Calculated properties

Formula & Case & Functional & B-C distance (bond that the reaction breaks) [Å] & B-C Mayer bond order (bond that the reaction breaks) & Zn-C distance (bond that the reaction breaks) [Å] & Zn-C Mayer bond order (bond that the reaction breaks) & B-C distance (bond that the reaction forms) [Å] & B-C Mayer bond order (bond that the reaction forms) \\
\hline
transition state for gas-phase ligand exchange between B(CH2CH3)(CH3)2 and Zn(C2H5)2 to give B(CH2CH3)2(CH3) and Zn(C2H5)(CH3) & elementary reaction 2 of 2 in the spin-singlet route & ωB97X-D3(BJ) & 2.18 & 0.36 & 2.53 & 0.09 & 1.63 & 1.03 \\